First-principles data

[MS-PBEl] FeGeOsRh (F-43m): electronic density of states near the Fermi level (within about 0.2 eV) = 0.556 states/eV per atom, average electron speed at the Fermi level = 2.992 10⁵ m/s, spin polarisation near the Fermi level = -47.38 %, maximum site-projected spin moment = 3.163 Bohr magnetons